DFT results

Ru6Al5P (space group Immm); r2SCAN+D3(BJ)-ATM; density of states within about 0.4 eV of the Fermi level: 0.543 states/eV per atom
GaAlNP (space group P-4m2); DFT (LDA); density of states within about 0.4 eV of the Fermi level: 0.102 states/eV per atom
IrPdZnSn (space group I-4m2); rev-vdW-DF2; density of states within about 0.4 eV of the Fermi level: 0.375 states/eV per atom
Mg2La3C (space group P2/m); PBEsol+D3(BJ) (remark: doubtful: the average over energy may be far from the value at the Fermi level itself, and can even change the other way); density of states within about 0.4 eV of the Fermi level: 0.858 states/eV per atom